DFT results

monoclinic Ra₃Sr₂CaSe₃Te₃ (Cm) was studied in PET-MAD-S 1.6 (machine-learned potential), where its E_form equals -2.08 eV atom⁻¹.

monoclinic Cd₂Mg₂HgZnS₆ (Cm) was studied in GGA-PBEsol, where its mean electronic dielectric constant ε∞ equals 5.820 and its static refractive index n(0) averaged over directions equals 2.413.

Fr2CdTe2 (Ibam) (on the lattice of Fr2ZnTe2) was studied in GGA-PBEsol (remark: without LO-TO splitting), where its highest phonon wavenumber at q = 0 (without LO–TO splitting) equals 164 cm^-1.

hexagonal LaTlO₃ (P6₃/mmc) was studied in r²SCAN+D3(BJ), where its min. optical phonon freq. at Γ (imag. as negative) equals -39.96 cm^-1, its mean electronic dielectric constant ε∞ equals 4.891, its static refractive index n(0) averaged over directions equals 2.212 and its optical birefringence (extraordinary minus ordinary) equals 0.001.

Within r²SCAN, monoclinic Zn₆Se₂Te₃S (C2) is found to have a near-Fermi-level density of states (DOS, window half-width ≈ 0.4 eV) of 0.186 states/eV per atom.

Ti2NbAu (Fm-3m) was studied in OFR2, where its V/N equals 16.3 Å³ per atom.

orthorhombic NbMo₅ (Cmmm) was studied in GGA-PBEsol, where its min. optical phonon freq. at Γ (imag. as negative) equals 147.9 cm^-1.

Within r²SCAN, orthorhombic Mg₄SnS₃Se₂ (Imm2) is found to have a directionally averaged hole effective mass (harmonic mean) of 0.265 m₀, a GH of 40.83 GPa, a Hill-averaged Young's modulus of 102.0 GPa, a Poisson's ratio (Hill) of 0.249 and a polycrystalline longitudinal sound velocity of 5.640 km/s.